EuMn2B6 in Immm by r²SCAN -> bulk modulus 186 GPa